Formula; Symmetry; Case; Method; Remark; Result
RbAlSiO4; No. 33; Mn_{Al}; r²SCAN with HSE06 band edges; -; "number of unpaired spins in charge state +2 2; number of unpaired spins in charge state +1 3; number of unpaired spins in charge state 0 4; number of unpaired spins in charge state -1 5"
Mg2TiO4; P4122; Ti on Mg's site, site 4a at 0 0.25 0; r²SCAN with HSE06 band edges; -; "number of unpaired spins in charge state +2 0.00; number of unpaired spins in charge state +1 1; number of unpaired spins in charge state 0 2; number of unpaired spins in charge state -1 3"
Cu2ZnIn2S5; Cm; In vacancy, site 2a at 0.8 0 0.82; r²SCAN with HSE06 band edges; further charges may be stable; "number of unpaired spins in charge state -2 1; number of unpaired spins in charge state -3 0.00"
NaBaPdH3; P63/mmc; H vacancy; r²SCAN with HSE06 band edges; -; "number of unpaired spins in charge state +1 0.00; number of unpaired spins in charge state 0 1; number of unpaired spins in charge state -1 0.00"
K2CdO2; Pbcn; O vacancy; r²SCAN with HSE06 band edges; further charges may be stable; "number of unpaired spins in charge state +2 0.00; number of unpaired spins in charge state +1 1; number of unpaired spins in charge state 0 0.00"
AgMg2InS4; No. 121; N_{S}; r²SCAN with HSE06 band edges; -; "number of unpaired spins in charge state +2 1; number of unpaired spins in charge state +1 0.00; number of unpaired spins in charge state 0 1; number of unpaired spins in charge state -1 0.00"
Sr2BiScO6; P21/c; Sr vacancy; r²SCAN with HSE06 band edges; -; "number of unpaired spins in charge state +2 2; number of unpaired spins in charge state +1 1; number of unpaired spins in charge state 0 0.00; number of unpaired spins in charge state -1 1; number of unpaired spins in charge state -2 0.00"
TiGe2O6; No. 15; Ge_{Ti}; r²SCAN with HSE06 band edges; further charges may be stable; "number of unpaired spins in charge state +1 1; number of unpaired spins in charge state 0 0.00"
Ag2PO3F; C2/c; Fe on Ag's site, site 4e at 0 0.03 0.25; r²SCAN with HSE06 band edges; further charges may be stable; number of unpaired spins in charge state +1 4
Sr2ZnSbP; No. 11; V_{Zn}; r²SCAN+rVV10 with HSE06 band edges; further charges may be stable; "number of unpaired spins in charge state +2 0.00; number of unpaired spins in charge state 0 0.00; number of unpaired spins in charge state -1 1; number of unpaired spins in charge state -2 0.00"
1:2 ordered perovskite Ba3MgTa2O9; -; V_{Ba}, site 2d at 1/3 2/3 0.34; r²SCAN with HSE06 band edges; further charges may be stable; "number of unpaired spins in charge state +2 0.00; number of unpaired spins in charge state -1 1; number of unpaired spins in charge state -2 0.00"
BaAl2(P2O7)2; No. 2; N_{O}, site 2i at 0.32 0.37 0.24; r²SCAN with HSE06 band edges; -; "number of unpaired spins in charge state +2 1; number of unpaired spins in charge state +1 0.00; number of unpaired spins in charge state 0 1; number of unpaired spins in charge state -1 0.00"